Computed values

Q: What does hybrid DFT (HSE06) give for Sr4ThC9 [Im-3m]?
A: The ω of the strongest Raman line (ω > 50 cm⁻¹, HSE06) is 396 cm⁻¹, the Raman scattering efficiency of the strongest peak above 50 cm⁻¹ (HSE06) is 1856.0 10⁻⁹ per cm and steradian, the total Raman scattering efficiency above 50 cm⁻¹ (HSE06, LO modes excluded) is 2002.1 10⁻⁹ per cm and steradian, the strongest-peak-to-total Raman area ratio A_peak/A_total (HSE06) is 93 % and the HSE06 maximum zone-center phonon frequency without the non-analytical term correction is 1570 cm⁻¹.